Simulation summary

Al2InGa3As6 (space group P31m, No. 157)
functional: PET-OMAD-S+D3(BJ) (machine-learned potential)
Γ-point frequency of the computational cell's topmost phonon branch: 371.4 cm-1
ΔH_mix relative to InGaAs2 (P3m1) and AlGaAs2 (P3m1): -5.423 meV per atom

ZnGeN2 (space group P3m1), (11-20) surface, 9.6 Å film
functional: revPBE
remark: doubtful: the gap is so narrow that the bands may be crossed or inverted
calculated lowest direct band-gap energy E_dir: 0.056 eV
experimental value: bulk ZnGeN2 (Pna21): band gap = 3.3 eV (approximate value)

ZrTi3Si4 (space group Pm, No. 6), neutral antisite Ti on the Zr sublattice, relative to the pure elements, supercell of 32 atoms
functional: SevenNet-0 (machine-learned potential)
formation energy: 0.24 eV

CdHgSSe (space group R3m), (11-20) surface, 4.2 Å film
functional: PBE+D3
ionization potential (IP): 5.49 eV